First-principles data

## an N dangling bond (backed by two Al and one Ga) with added F near the interface of Si3N4 on the polar faces of Al0.25Ga0.75N, 1.0 Å into the Al0.25Ga0.75N from interface 2, the N face, (000-1), of Al0.25Ga0.75N against Si3N4
TASK results
remark: one site in one model; shallow levels aren't counted; a lower structure may be missing; the passivant doesn't stay bonded at the defect; the defect moves or rebonds away from this site; a nearby site is lower; a lower state of another sort isn't counted; its depth differs with its charge
charge state with minimum formation energy at the Al₀.₂₅Ga₀.₇₅N VBM: 0.00 e
thermodynamically stable charge state at E_F = E_CBM in Al₀.₂₅Ga₀.₇₅N: -2 e